DFT results

Task: estimate the HSE06 result for Magnéli phase V<sub>4</sub>O<sub>7</sub>.
Answer: net magnetization 0.0 μ_B/atom

Task: estimate the r2SCAN result for Cd<sub>3</sub>Zn<sub>12</sub>VSe<sub>16</sub> [R3m, rhombohedral].
Answer: density ρ 5.27 g/cm^3, E<sub>compound</sub> − E<sub>competing</sub> phases 48 meV per atom and atomisation energy per atom 2.86 eV/atom

Q: What does r2SCAN give for CuCdGaS<sub>3</sub> [I-42d, tetragonal]?
A: The elastic shear modulus is 28 GPa and the modulus of elasticity is 75 GPa.

Q: What does r2SCAN give for WC-type CrC?
A: The net magnetization is 0.0 μ_B/atom.

Task: estimate the r2SCAN result for NiPt<sub>2</sub> [I4/mmm, tetragonal].
Answer: net magnetization 0.6 μ_B/atom

Q: What does r2SCAN give for the (100) facet of Hf<sub>2</sub>Co<sub>2</sub>Zn [P4/mbm, tetragonal]?
A: The WF is 4.1 eV.

Task: estimate the r²SCANh result for Fe<sub>3</sub>Al<sub>2</sub>Si<sub>3</sub> [P-1, triclinic].
Answer: E<sub>form</sub> -0.2 eV/atom

Q: What does r2SCAN give for Ti<sub>3</sub>GeO<sub>8</sub> [P2/m, monoclinic]?
A: The ⟨γ⟩_Wulff is 0.968 J/m², the fraction of the Wulff shape covered by the predominant {hkl} family is 32 %, the Wulff shape flatness is 1.17, the elongation of the crystal's equilibrium form is 1.62, the sphericity (Wulff construction) is 0.88 and the 5 nm particle formation energy is -2.851 eV/atom.

Q: What does r2SCAN give for TmCoC<sub>2</sub> [Amm2, orthorhombic]?
A: The atomic volume is 11 Å³/atom.

Q: What does r2SCAN give for the (001) facet of SrSe<sub>2</sub>O<sub>5</sub> [P-1, triclinic]?
A: The surface energy σ is 0.2 J/m².

Q: What does r²SCAN+rVV10 give for CaZn<sub>2</sub> [Imma, orthorhombic]?
A: The net magnetization is 0.0 μ_B/atom.

Task: estimate the r2SCAN result for a neutral Ga monovacancy (V<sub>Ga</sub>) in Y<sub>3</sub>AgGa<sub>3</sub> [C2/m, monoclinic].
Answer: M<sub>tot</sub>(with vacancy) − M<sub>tot</sub>(pristine) 3.93 μ_B

Q: What does r2SCAN give for Ti<sub>2</sub>Nb<sub>2</sub>C<sub>3</sub>N [R-3m, rhombohedral]?
A: The atomic volume is 11 Å³/atom.

Task: estimate the r2SCAN result for Ti3Re2Cd [P4/mmm].
Answer: net magnetization 0.0 μ_B/atom

Q: What does r²SCAN+rVV10, harmonic give for Sc<sub>2</sub>SiTe [R-3m, rhombohedral]?
A: The softest optical mode frequency at the Γ point (r2SCAN, negative for an unstable mode) is 139 1/cm, the r2SCAN frequency of the highest-lying Γ phonon before the LO-TO correction is 319 1/cm, the softest cell-doubling zone-boundary phonon in r2SCAN (imaginary frequencies given as negative) is 78 1/cm, the max. imag. phonon freq. (r2SCAN, listed as negative, 0 if none) is 0 1/cm, the maximum phonon frequency (r2SCAN) is 348 1/cm and the ⟨ω<sub>ph</sub>⟩ (r2SCAN) is 191 1/cm.

Q: What does rev-vdW-DF2 give for ZrW<sub>2</sub>O<sub>8</sub> [P-3m1, trigonal]?
A: The density ρ is 5.36 g/cm^3 and the E<sub>compound</sub> − E<sub>competing</sub> phases is 64 meV per atom.
In experiments on ZrW2O8 (cubic, P213), the density is 5210 kg/m³, or 5.21 g/cm³.

Q: What does r²SCAN+U give for La<sub>11</sub>V<sub>4</sub>O<sub>26</sub> [P-1, triclinic] (remark: the magnetic order is undecided)?
A: The net magnetization is 0.0 μ_B/atom.

Q: What does r2SCAN give for the (101) facet of Sc<sub>11</sub>Ge<sub>10</sub> [I4/mmm, tetragonal]?
A: The molecular H<sub>2</sub> adsorption energy (DFT, r2SCAN) is -0.32 eV.

Q: What does r2SCAN give for Co<sub>3</sub>CuN [Pm-3m, cubic]?
A: The elastic shear modulus is 100 GPa and the modulus of elasticity is 260 GPa.

Task: estimate the RPBE result for a (001)-oriented surface of ErMoB3 [#11] (slab: large).
Answer: RPBE-calculated hydrogen adsorption energy ΔE_H* -1.02 eV

Q: What does r2SCAN give for BaCuS<sub>3</sub> [P2<sub>1</sub>, monoclinic]?
A: The atomic volume is 24 Å³/atom.

Task: estimate the r²SCAN+rVV10 result for the (100) facet of CdI<sub>2</sub> [I-42d, tetragonal].
Answer: surface energy σ 0.3 J/m²

Q: What does r2SCAN give for ZrTiAl [P6<sub>3</sub>/mmc, hexagonal]?
A: The elastic shear modulus is 69 GPa and the modulus of elasticity is 172 GPa.

Task: estimate the r²SCAN+rVV10 result for the (116) surface of Cu2HgSnTe4 [I-4].
Answer: surface energy σ 0.5 J/m²